First-principles data

When CaSn4Se6 in Cmm2 is calculated with DFT-PBEsol, the Debye temperature from elastic wave velocities is 200.9 K. We ran MACE-MPA-0 (machine-learned potential) on ZrTiGe₂O₈ in I4̄, tetragonal and found that its Debye temperature from elastic wave velocities is 535.9 K. We ran DFT-PBEsol on LaAuAs in P3m1, trigonal and found that its Debye temperature from elastic wave velocities is 248.2 K. When Hf2IrSi2 in Immm is calculated with DFT-PBEsol, the Debye temperature from elastic wave velocities is 386.6 K. When Y₄Cu₃AgSe₈ in P3m1, trigonal is calculated with MACE-MPA-0 (machine-learned potential), the Debye temperature from elastic wave velocities is 236.6 K. When Al2WO6 in P-31m is calculated with DFT-PBEsol, the Debye temperature from elastic wave velocities is 800.6 K.